formula	symmetry	case	method	remark	net spin moment of the cell [μB]	largest spin moment on one atom [μB]
ordered Sc0.5Al0.5N	R3m	neutral V_{N} center (next to 3 Al and 1 Sc), supercell size: 32 atoms	hybrid DFT (HSE06)	doubtful	0.500	0.065
In6Al2As7Sb	P3m1	Ge_{As} center (site 4 of 7), dopant: Ge, 14.3%	DFT (PBEsol)	doubtful	0.108	0.031
AgAlS2	P3m1	Co_{Ag} center, 1 out of 9	r²SCAN+rVV10	-	2	1.844
LiNbO3-type ZnSnO3	-	Ir_{Sn} center, 1 out of 8	MS0	-	1	0.699
K3MnH5	I4/mcm	neutral Mn_{i} center, supercell size: 36 atoms	DFT (PBEsol)	not the ground state	21	3.392
AgCrTiS4	P2	Ta substituting for Ti (site 2 of 2), 1 in 4	SCAN+rVV10	-	11	2.860
Sr7H12Br2	P-6	neutral V_{H} center (14-fold site), supercell size: 63 atoms	HLE17	-	1	0.045
GaAlB2P4	Pm	neutral V_{P} center (site 2 of 4), supercell size: 64 atoms	DFT (PBEsol)	-	1	0.093